cubic Co1 Mn1 in Pm-3m (double counting: fixed, kelvin: 600) was studied in PBEsol+DMFT at 600 K with a fixed double counting, where its smaller of the magnetic-ion shares of the valence and conduction band edge states in DMFT, taken as 0 when no gap exists or a wide band sets it equals 0.0 % and its mean long-time local moment on manganese in dynamical mean-field theory equals 3.2 μ_B.
monoclinic Fe1 K2 O4 in C2/m (double counting: following, kelvin: 1200) was studied in PBEsol+DMFT at 1200 K, where its smaller of the magnetic-ion shares of the valence and conduction band edge states in DMFT, taken as 0 when no gap exists or a wide band sets it equals 47 %.
tetragonal Ge1 Lu1 V1 in I4/mmm (double counting: fixed, kelvin: 600) was studied in PBEsol+DMFT at 600 K with a fixed double counting, where its smaller of the magnetic-ion shares of the valence and conduction band edge states in DMFT, taken as 0 when no gap exists or a wide band sets it equals 0.0 %.
ZrCuSiAs-type LaMnAsO in P4/nmm (double counting: following, kelvin: 600) was studied in PBEsol+DMFT at 600 K, where its smaller of the magnetic-ion shares of the valence and conduction band edge states in DMFT, taken as 0 when no gap exists or a wide band sets it equals 20 %.
monoclinic Cr1 I2 in C2/m (double counting: following, kelvin: 600) was studied in PBEsol+DMFT at 600 K, where its smaller of the magnetic-ion shares of the valence and conduction band edge states in DMFT, taken as 0 when no gap exists or a wide band sets it equals 60 %.
Within PBEsol+DMFT at 600 K, rhombohedral Ba1 Co3 H2 O10 V2 in R-3m is found to have a smaller of the magnetic-ion shares of the valence and conduction band edge states in DMFT, taken as 0 when no gap exists or a wide band sets it of 5 % and a mean long-time local moment on cobalt in dynamical mean-field theory of 2.8 μ_B.
Within PBEsol+DMFT at 600 K with U = 7.5 eV, monoclinic Al1 La2 Mn1 O6 in P2<sub>1</sub>/c (u: 7.5, double counting: following, kelvin: 600) is found to have a smaller of the magnetic-ion shares of the valence and conduction band edge states in DMFT, taken as 0 when no gap exists or a wide band sets it of 68 %.
Within PBEsol+DMFT at 600 K with a fixed double counting, monoclinic B4 Mn3 Mo1 in Pm (double counting: fixed, kelvin: 600) is found to have a smaller of the magnetic-ion shares of the valence and conduction band edge states in DMFT, taken as 0 when no gap exists or a wide band sets it of 0.0 %.